Simulation summary

formula & symmetry & method & result \\
\hline
Ti2TaIn & P4/mmm & DFT (r2SCAN) & electron occupation of the 5p subshell per indium atom 2.5; centre of gravity of the occupied In 5p states with respect to the Fermi energy -2.60 eV \\
monoclinic SrSe2F10 & #15 & r2SCAN+rVV10 & effective mass of holes at 22° to the ab-plane normal 1.2 m_e; hole effective mass along a direction 2° from [10−1] 20 m_e; hole effective mass along the b axis 23 m_e \\
rhombohedral Zn2FeCr3O8 & #166 & DFT (r2SCAN) & average spin moment per Fe atom including induced moments 4.89 Bohr magnetons; average spin moment per Cr atom including induced moments 2.92 Bohr magnetons \\
monoclinic AgRuVO6 & #15 & DFT (r2SCAN) & net magnetic moment μ 0.00 μ_B/atom \\
tetragonal Y2Rh5Ge2Bi & #127 & DFT (r2SCAN) & reflectivity at 450 nm 45 %; reflectivity at 550 nm 48 %; reflectivity at 633 nm 48 %; reflectivity at 650 nm 49 % \\
orthorhombic KH2Br & #59 & r2SCAN+rVV10 & in-plane electron effective mass 0.53 m_e; conduction-band density-of-states effective mass 0.63 m_e; N_c at 300 K 1.3e+19 cm^-3; energy separation to the next conduction band 0.00 eV; effective mass of a hole (m*_h) 2.9 m_e; in-plane hole mass 2.1 m_e \\
trigonal AsTe & #164 & r2SCAN+rVV10 & absorption cross section per unit volume of a small sphere in water from 400 to 700 nm 5.5 μm²/μm³; absorption cross section per unit volume of a small sphere in water from 700 to 1350 nm 1.5 μm²/μm³ \\
BiRhTiO6 & P312 & DFT (r2SCAN) & calculated band gap with SOC 0.00 eV \\
tetragonal LaGa2Ge & #123 & DFT (r2SCAN) & unsigned quadrupole coupling constant (QCC) of Ga 23.5 MHz; highest Ga NQR frequency 12.2 MHz; germanium electric field gradient (V_zz) 14.9 ×10²¹ V/m²; EFG asymmetry parameter η at the Ge site 0.00; unsigned quadrupole coupling constant (QCC) of Ge 70.8 MHz; highest Ge NQR frequency 11.8 MHz \\
trigonal SrCoOsO6 & #149 & r2SCAN+U & E_above_hull 20 meV atom⁻¹; mass density 6.13 g/cm^3; formation energy with SOC -1.711 eV atom⁻¹ \\
tetragonal Ba7Bi2AsO2 & #139 & r2SCAN+rVV10 & bare conduction-electron plasma energy E_p 1.85 eV; lowest principal unscreened plasma frequency 1.19 eV; lowest-energy plasmon 0.96 eV; width Δ(ħω) of the transparency band above the plasmon 0.00 eV; absorptance averaged over the solar spectrum in the opaque limit 70 %; visible light transmittance of a 10 nm film 49 % \\
tetragonal MgRu2Sn & #123 & DFT (r2SCAN) & formation energy -0.08 eV atom⁻¹ \\